Calculated properties

- Mg2LiAu (R-3m), 2 + 2 superlattice: SevenNet-l3i5 (machine-learned potential) bulk modulus K 43 GPa
- Ir4NiCu3 (P2): PBE mass density 15.88 g/cm³, ⟨d_NN⟩ 2.583 Å, a 4.592 Å, cell length b 5.313 Å, lattice parameter c 4.641 Å, conventional-cell β 109.9 deg